Calculated properties

When the cleavage of the Ga–O bond by H2O2 (O–O bond retained) in water for the GaCl2(H2O)-OGa(OH)2(H2O) cluster model of Ga2O3 (microsolvated by 3 extra waters, 1 mol/L etchant, metal binds the entering ligand first) is calculated with ωB97M-V/C-PCM//B3LYP-D4 (remark: this method missed its lab check; includes the metal's uptake of water; the metal may hold too few waters; forms with a further bridge, which can be much lower, were left out), the Gibbs free energy of the reactant complex relative to the separated reactants at 25 °C is -8.6 kJ/mol, the relative Gibbs energy of TS1 (Ga-O bond forming and H transfer, 25 °C, separated reactants taken as zero) is 2.1 kJ/mol, the intermediate free energy referenced to the free reactants (bond not yet broken, entering group other than water bonded to the metal, 25 °C) is -7.9 kJ/mol, the Gibbs energy of the Ga–O cleavage transition state (TS2) at 25 °C measured from the reactants at infinite separation is 18.0 kJ/mol and the free energy of the product complex with respect to the isolated reactants at 25 °C is 6.8 kJ/mol.
When the oxidation by aqueous H2O2 of the Si–Si bond in silicon modeled as a SiH(SiH3)2–SiH3 cluster (2 additional explicit water molecules, 1 M etchant, stepwise oxidation) is calculated with ωB97M-V/SMD//B3LYP-D4 (remark: this method missed its lab check), the Gibbs free energy of the reactant complex relative to the separated reactants at 25 °C is 27.8 kJ/mol, the first transition-state free energy referenced to the reactants at infinite separation (silicon–oxygen bond formation, 25 °C) is 121.9 kJ/mol, the free energy ΔG_int at 25 °C of the reaction intermediate prior to bond scission relative to the free reactants is 110.8 kJ/mol, the G_rel of TS2 (Si–O formation + Si–Si scission + O–O scission + H transfer, 25 °C, zero at isolated reactants) is 129.5 kJ/mol and the free energy of the product complex with respect to the isolated reactants at 25 °C is -455.3 kJ/mol.
When the aqueous cleavage of the Al-N bond of Al(OH)2(H2O)-NHAl(OH)2(H2O) (a cluster model of AlN) by H2O2 (keeping its O-O bond) (3 further explicit waters, etchant at 1 mol/L, a path on which the metal first binds the new group) is calculated with r2SCAN-D4/SMD//B3LYP-D4 (remark: this method missed its lab check; includes the metal's uptake of water; the metal may hold too few waters; forms with a further bridge, which can be much lower, were left out), the Gibbs free energy of the reactant complex relative to the separated reactants at 25 °C is -22.6 kJ/mol, the ΔG_TS1 vs. isolated reactants (Al–O bond making plus 2 H transfers, T = 25 °C) is 8.2 kJ/mol, the intermediate free energy referenced to the free reactants (bond not yet broken, entering group other than water bonded to the metal, 25 °C) is -14.2 kJ/mol, the ΔG‡ of the second TS (Al–N scission with H transfer, 25 °C) measured from the separated reactants is 42.3 kJ/mol and the free energy of the product complex with respect to the isolated reactants at 25 °C is -56.2 kJ/mol.
We ran DLPNO-CCSD(T)/CBS//B3LYP-D4 plus ωB97M-V/SMD solvation on the oxidation by aqueous H2O2 of the Si–Si bond in silicon modeled as a SiH2(SiH3)–SiH3 cluster (1 further explicit water, etchant at 1 mol/L, multistep oxidation) (remark: this method missed its lab check) and found that its Gibbs free energy of the reactant complex relative to the separated reactants at 25 °C is 27.8 kJ/mol, its first transition-state free energy referenced to the reactants at infinite separation (silicon–oxygen bond formation, 25 °C) is 149.1 kJ/mol, its free energy ΔG_int at 25 °C of the reaction intermediate prior to bond scission relative to the free reactants is 144.8 kJ/mol, its G(TS2) − G(separated reactants) at 25 °C (TS2: Si–O formation, Si–Si and O–O cleavage) is 147.7 kJ/mol and its free energy of the product complex with respect to the isolated reactants at 25 °C is -473.6 kJ/mol.
We ran ωB97M-V/SMD//B3LYP-D4 on the aqueous cleavage of the Si-B bond of SiH2(OH)-BH3⁻ (a cluster model of boron-doped silicon) by HF2⁻ with NH4⁺ (3 extra explicit H2O, [preassociated etchant] = 1 M, direct route, no adduct) (remark: this method missed its lab check) and found that its Gibbs free energy of the reactant complex relative to the separated reactants at 25 °C is 22.9 kJ/mol, its Gibbs free energy of the first transition state (H transfer) relative to the separated reactants at 25 °C is 93.1 kJ/mol, its free energy ΔG_int at 25 °C of the reaction intermediate prior to bond scission relative to the free reactants is 39.5 kJ/mol and its free energy of the product complex with respect to the isolated reactants at 25 °C is -100.2 kJ/mol.
We ran ωB97M-V/C-PCM//B3LYP-D4 on the aqueous cleavage of the Si-F bond of Si(OH)3-F by water (2 further explicit waters, in pure water, associative path) (remark: this method missed its lab check) and found that its Gibbs free energy of the reactant complex relative to the separated reactants at 25 °C is 7.5 kJ/mol, its first transition-state free energy referenced to the reactants at infinite separation (silicon–oxygen bond formation, 25 °C) is 38.6 kJ/mol, its free energy of intermediate 1 (adduct) at 25 °C with respect to the separated reactants is 37.7 kJ/mol, its relative Gibbs energy of the adduct INT2 (25 °C, separated reactants as zero) is 73.3 kJ/mol, its free energy of TS3 with respect to the isolated reactants at 25 °C for Si–F bond cleavage with 2 hydrogen transfers is 87.1 kJ/mol and its free energy of the product complex with respect to the isolated reactants at 25 °C is 36.9 kJ/mol.
We ran r2SCAN-D4/SMD//B3LYP-D4 on the reaction of F⁻ and NH4⁺ with GeH(GeH3)(OH)-GeH3 in water breaking the Ge-Ge bond (cluster model of Ge) (3 extra explicit H2O, [preassociated etchant] = 1 M, direct route, no adduct) (remark: this method missed its lab check) and found that its Gibbs free energy of the reactant complex relative to the separated reactants at 25 °C is 15.5 kJ/mol, its ΔG‡ of the first step (concerted Ge–F formation and Ge–Ge cleavage) measured from the separated reactants at 25 °C is 111.0 kJ/mol, its relative Gibbs free energy of INT1 vs. separated reactants (bond cleaved, new group bound to the central atom, 25 °C) is 106.6 kJ/mol, its ΔG(IM2) relative to isolated reactants (bond cleaved, new group on central atom, T = 25 °C) is 113.3 kJ/mol, its Gibbs free energy of TS3 (H transfer) relative to the separated reactants at 25 °C is 115.1 kJ/mol and its free energy of the product complex with respect to the isolated reactants at 25 °C is 37.9 kJ/mol.
We ran ωB97M-V/C-PCM//B3LYP-D4 on the aqueous cleavage of the Si-O bond of SiH(GeH3)2-OH (a cluster model of SiGe) by water (3 further explicit waters, in pure water, associative path) (remark: this method missed its lab check) and found that its Gibbs free energy of the reactant complex relative to the separated reactants at 25 °C is 20.5 kJ/mol, its relative Gibbs energy of the intermediate adduct (25 °C, separated reactants taken as zero) is 97.3 kJ/mol and its free energy of the product complex with respect to the isolated reactants at 25 °C is 19.3 kJ/mol.
When the reaction SiH(SiH3)2-SiH3 + F⁻ (Si-Si cleavage, aqueous, Si cluster model) (no added explicit waters, c(etchant) = 1 mol dm⁻³, via an associative pathway) is calculated with DLPNO-CCSD(T)/CBS//B3LYP-D4 plus ωB97M-V/SMD solvation (remark: this method missed its lab check; with so few waters the separated reactants lie too high, so the etchant seems too reactive), the Gibbs free energy of the reactant complex relative to the separated reactants at 25 °C is 4.7 kJ/mol, the first transition-state free energy referenced to the reactants at infinite separation (silicon–fluorine bond formation, 25 °C) is 7.4 kJ/mol, the relative Gibbs energy of the intermediate adduct (25 °C, separated reactants taken as zero) is -18.3 kJ/mol and the free energy of the product complex with respect to the isolated reactants at 25 °C is 30.5 kJ/mol.
When Si-P bond breaking in the cluster Si(OH)3-PH2, modelling phosphorus-doped silicon, by OH⁻ in aqueous solution (3 extra explicit H2O, [etchant] = 1 M, associative pathway) is calculated with ωB97M-V/C-PCM//B3LYP-D4 (remark: this method missed its lab check), the Gibbs free energy of the reactant complex relative to the separated reactants at 25 °C is -19.7 kJ/mol, the relative Gibbs energy of TS1 (Si-O bond forming and H transfer, 25 °C, separated reactants taken as zero) is 33.5 kJ/mol, the free energy of intermediate 1 (adduct) at 25 °C with respect to the separated reactants is 6.3 kJ/mol, the ΔG(IM2) relative to isolated reactants (bond cleaved, new group on central atom, T = 25 °C) is -49.5 kJ/mol, the Gibbs free energy of TS3 (H transfer) relative to the separated reactants at 25 °C is -37.7 kJ/mol and the free energy of the product complex with respect to the isolated reactants at 25 °C is -92.3 kJ/mol.
When the aqueous cleavage of the Si-N bond of Si(OPO(OH)2)(OH)2-NHSiH3 (a cluster model of nitride in phosphoric acid) by H3PO4 with H3O⁺ (associative mechanism, 3 additional explicit waters, preformed etchant complex at 1 mol/L) is calculated with PBE0-D3(BJ)/SMD//B3LYP-D4 (remark: this method missed its lab check), the Gibbs free energy of the reactant complex relative to the separated reactants at 25 °C is -13.1 kJ/mol, the relative Gibbs energy of TS1 (Si-O bond forming and H transfer, 25 °C, separated reactants taken as zero) is 4.2 kJ/mol, the relative Gibbs energy of the intermediate adduct (25 °C, separated reactants taken as zero) is -24.1 kJ/mol, the Gibbs energy of the Si–N cleavage transition state (TS2) at 25 °C measured from the reactants at infinite separation is 3.8 kJ/mol and the free energy of the product complex with respect to the isolated reactants at 25 °C is -82.7 kJ/mol.
When the aqueous cleavage of the In-O bond of InCl2(H2O)-OIn(OH)2(H2O) (a cluster model of In2O3) by HF with H3O⁺ (3 further explicit waters, etchant at 1 mol/L, its parts already together, a path on which the metal first binds the new group) is calculated with ωB97M-V/C-PCM//B3LYP-D4 (remark: this method missed its lab check; a structure keeps a stray imaginary mode; includes the metal's uptake of water; the metal may hold too few waters; forms with a further bridge, which can be much lower, were left out), the Gibbs free energy of the reactant complex relative to the separated reactants at 25 °C is -146.1 kJ/mol.
We ran DLPNO-CCSD(T)/CBS//B3LYP-D4 plus ωB97M-V/SMD solvation on the cleavage of the In–As bond by aqueous OH⁻ in the In(OH)2(H2O)-AsH2 cluster model of InAs (1 M etchant, no further explicit water, hydrolysis) (remark: this method missed its lab check; includes the metal's uptake of water; the metal may hold too few waters; with so few waters the separated reactants lie too high, so the etchant seems too reactive) and found that its Gibbs free energy of the reactant complex relative to the separated reactants at 25 °C is -76.6 kJ/mol, its relative Gibbs free energy of TS1 (In-O bond making, In-As bond breaking, 25 °C, separated reactants = 0) is 30.4 kJ/mol, its ΔG(INT) relative to reactants at infinite separation, bond broken, no new group other than water on the metal, 25 °C is 27.0 kJ/mol, its relative Gibbs energy of TS2 (hydrogen transfer, 25 °C, separated reactants as zero) is 29.1 kJ/mol and its free energy of the product complex with respect to the isolated reactants at 25 °C is -35.7 kJ/mol.
We ran ωB97M-V/C-PCM//B3LYP-D4 on the Si-O bond-breaking step in the wet etch of SiF3-OHf(OH)3 (cluster model of Hf silicate) by aqueous F⁻ (3 extra explicit H2O, [etchant] = 1 M, associative pathway) (remark: this method missed its lab check; includes the metal's uptake of water; the metal may hold too few waters; forms with a further bridge, which can be much lower, were left out) and found that its Gibbs free energy of the reactant complex relative to the separated reactants at 25 °C is -77.9 kJ/mol, its first transition-state free energy referenced to the reactants at infinite separation (silicon–fluorine bond formation, 25 °C) is -69.8 kJ/mol, its free energy of intermediate 1 (adduct) at 25 °C with respect to the separated reactants is -93.0 kJ/mol, its G(TS2, 2 H transfers) − G(separated reactants) at 25 °C is -48.1 kJ/mol, its relative Gibbs energy of the adduct INT2 (25 °C, separated reactants as zero) is -68.9 kJ/mol and its Gibbs free energy change from the separate reactants to transition state 3 (forming the Si–O bond and transferring H) at 25 °C is -48.5 kJ/mol.
When neutral hydrolysis in water of the Si–C linkage in SiF3–CH2NH2 (cluster model of a low-k film as made or after plasma exposure) (model with 3 extra explicit waters, reacting associatively in pure water) is calculated with r2SCAN-D4/SMD//B3LYP-D4 (remark: this method missed its lab check), the Gibbs free energy of the reactant complex relative to the separated reactants at 25 °C is 14.1 kJ/mol, the relative Gibbs energy of TS1 (Si-O bond forming and H transfer, 25 °C, separated reactants taken as zero) is 22.5 kJ/mol, the free energy of intermediate 1 (adduct) at 25 °C with respect to the separated reactants is -61.9 kJ/mol, the G(TS2) − ΣG(isolated reactants) for the Si–O bond-forming step at 25 °C is -24.8 kJ/mol, the relative Gibbs energy of the adduct INT2 (25 °C, separated reactants as zero) is -27.0 kJ/mol and the ΔG of TS3 relative to separated reactants (Si–C bond breaking, H transfer, 25 °C) is 62.1 kJ/mol.
We ran ωB97M-V/C-PCM//B3LYP-D4 on the aqueous cleavage of the Hf-O bond of Hf(OH)3-OZr(OH)3 (a cluster model of doped or mixed HfO2) by F⁻ (microsolvated by 3 extra waters, 1 mol/L etchant, metal binds the entering ligand first) (remark: this method missed its lab check; includes the metal's uptake of water; the metal may hold too few waters; forms with a further bridge, which can be much lower, were left out) and found that its Gibbs free energy of the reactant complex relative to the separated reactants at 25 °C is -101.2 kJ/mol, its first transition-state free energy referenced to the reactants at infinite separation (hafnium–fluorine bond formation, 25 °C) is -85.8 kJ/mol, its intermediate free energy referenced to the free reactants (bond not yet broken, entering group other than water bonded to the metal, 25 °C) is -183.1 kJ/mol and its Gibbs energy of the Hf–O cleavage transition state (TS2) at 25 °C measured from the reactants at infinite separation is -120.1 kJ/mol.
We ran r2SCAN-D4/SMD//B3LYP-D4 on H3PO4-induced splitting of Si(OH)2F-OSiH3 (SiO2 model cluster) at its Si–O bond under aqueous conditions (2 extra explicit H2O, [etchant] = 1 M, associative pathway) (remark: this method missed its lab check) and found that its Gibbs free energy of the reactant complex relative to the separated reactants at 25 °C is 4.9 kJ/mol, its first transition-state free energy referenced to the reactants at infinite separation (silicon–oxygen bond formation, 25 °C) is 29.2 kJ/mol, its free energy of intermediate 1 (adduct) at 25 °C with respect to the separated reactants is 12.2 kJ/mol, its relative Gibbs energy of TS2 (hydrogen transfer, 25 °C, separated reactants as zero) is 44.2 kJ/mol, its relative Gibbs energy of the adduct INT2 (25 °C, separated reactants as zero) is 47.9 kJ/mol and its free energy of the product complex with respect to the isolated reactants at 25 °C is 24.8 kJ/mol.
When Ge–Ge bond scission in GeH2(OH)-GeH3 (Ge cluster model) by aqueous OH⁻ in the presence of N(CH3)4⁺ (associative mechanism, 3 additional explicit waters, preformed etchant complex at 1 mol/L) is calculated with LC-ωPBE-D3(BJ)/SMD//B3LYP-D4 (remark: this method missed its lab check), the Gibbs free energy of the reactant complex relative to the separated reactants at 25 °C is 6.1 kJ/mol, the relative Gibbs energy of TS1 (Ge-O bond forming and H transfer, 25 °C, separated reactants taken as zero) is 36.7 kJ/mol, the free energy of intermediate 1 (adduct) at 25 °C with respect to the separated reactants is 24.6 kJ/mol, the Gibbs energy change from the separated reactants to transition state 2 (Ge–Ge bond scission) at 25 °C is 75.9 kJ/mol, the ΔG(IM2) relative to isolated reactants (bond cleaved, new group on central atom, T = 25 °C) is 63.4 kJ/mol and the Gibbs free energy of TS3 (H transfer) relative to the separated reactants at 25 °C is 77.2 kJ/mol.
We ran r2SCAN-D4/SMD//B3LYP-D4 on SiH(SiH3)F-H + F⁻ (aqueous Si-H cleavage, Si cluster model) (3 extra explicit H2O, [etchant] = 1 M, associative pathway) (remark: this method missed its lab check) and found that its Gibbs free energy of the reactant complex relative to the separated reactants at 25 °C is 24.4 kJ/mol, its relative Gibbs energy of the intermediate adduct (25 °C, separated reactants taken as zero) is 1.4 kJ/mol, its ΔG(TS2, Si–H cleavage + H transfer) vs. separated reactants at 25 °C is 70.0 kJ/mol and its free energy of the product complex with respect to the isolated reactants at 25 °C is -80.1 kJ/mol.
When the aqueous oxidation of the Si-Ge bond of Si(GeH3)(OH)2-GeH3 (a cluster model of SiGe) by H2O2 (1 further explicit water, etchant at 1 mol/L, multistep oxidation) is calculated with PBE0-D3(BJ)/SMD//B3LYP-D4 (remark: this method missed its lab check), the Gibbs free energy of the reactant complex relative to the separated reactants at 25 °C is 20.2 kJ/mol, the ΔG_TS1 vs. isolated reactants (Si–O bond making plus 2 H transfers, T = 25 °C) is 102.0 kJ/mol, the relative Gibbs energy of the intermediate adduct (25 °C, separated reactants taken as zero) is 69.5 kJ/mol, the ΔG(isolated reactants → TS2) at 25 °C (Ge-O formation, Si-Ge and O-O cleavage and H transfer in TS2) is 74.8 kJ/mol and the free energy of the product complex with respect to the isolated reactants at 25 °C is -439.7 kJ/mol.
We ran ωB97M-V/SMD//B3LYP-D4 on the NH3-assisted hydrolysis of the Si–Si bond in the silicon cluster model SiH(SiH3)F-SiH3 in aqueous solution (3 extra explicit H2O, [etchant] = 1 M, associative pathway) (remark: this method missed its lab check) and found that its Gibbs free energy of the reactant complex relative to the separated reactants at 25 °C is 20.7 kJ/mol, its relative Gibbs energy of TS1 (Si-O bond forming and H transfer, 25 °C, separated reactants taken as zero) is 25.4 kJ/mol, its relative Gibbs energy of the intermediate adduct (25 °C, separated reactants taken as zero) is 17.1 kJ/mol, its ΔG(separated reactants → TS2) at 25 °C (H transfer with Si–Si bond breaking) is 47.6 kJ/mol and its free energy of the product complex with respect to the isolated reactants at 25 °C is -88.8 kJ/mol.
We ran ωB97M-V/SMD//B3LYP-D4 on HF cleavage of the Si-O bond in Si(CH2OH)(OH)2-OSiH3, a cluster model of a low-k film or silane monolayer, in aqueous solution (3 extra explicit H2O, [etchant] = 1 M, associative pathway) (remark: this method missed its lab check) and found that its Gibbs free energy of the reactant complex relative to the separated reactants at 25 °C is 19.8 kJ/mol, its first transition-state free energy referenced to the reactants at infinite separation (silicon–fluorine bond formation, 25 °C) is 51.3 kJ/mol, its free energy of intermediate 1 (adduct) at 25 °C with respect to the separated reactants is 40.1 kJ/mol, its G(TS2, 2 H transfers) − G(separated reactants) at 25 °C is 40.1 kJ/mol, its relative Gibbs energy of the adduct INT2 (25 °C, separated reactants as zero) is 35.3 kJ/mol and its free energy of the third transition state (Si-O bond breaking) with respect to the isolated reactants at 25 °C is 39.7 kJ/mol.
We ran PBE0-D3(BJ)/SMD//B3LYP-D4 on Si–N bond scission by aqueous HF/H3PO4 in the SiN_x model cluster Si(NH2)2(OH)-NH2 (associative mechanism, 3 additional explicit waters, preformed etchant complex at 1 mol/L) (remark: this method missed its lab check) and found that its Gibbs free energy of the reactant complex relative to the separated reactants at 25 °C is -30.2 kJ/mol, its relative Gibbs energy of TS1 (Si-F bond forming and H transfer, 25 °C, separated reactants taken as zero) is -13.6 kJ/mol, its free energy of intermediate 1 (adduct) at 25 °C with respect to the separated reactants is -55.9 kJ/mol, its relative Gibbs energy of the adduct INT2 (25 °C, separated reactants as zero) is -43.5 kJ/mol, its relative free energy ΔG of the adduct INT3 at 25 °C with the separated reactants as reference is -98.1 kJ/mol and its ΔG of adduct intermediate IM4 with respect to the separate reactants at 25 °C is -76.9 kJ/mol.
When B–O bond cleavage in B(OH)F-OSi(OH)3 (a borosilicate glass cluster model) by H2F3⁻ in aqueous solution (3 extra explicit H2O, [etchant] = 1 M, associative pathway) is calculated with LC-ωPBE-D3(BJ)/SMD//B3LYP-D4 (remark: this method missed its lab check), the Gibbs free energy of the reactant complex relative to the separated reactants at 25 °C is 15.8 kJ/mol, the ΔG_TS1 vs. isolated reactants (B–F bond making plus 2 H transfers, T = 25 °C) is 31.4 kJ/mol, the relative Gibbs energy of the intermediate adduct (25 °C, separated reactants taken as zero) is -20.2 kJ/mol and the free energy of the product complex with respect to the isolated reactants at 25 °C is -15.3 kJ/mol.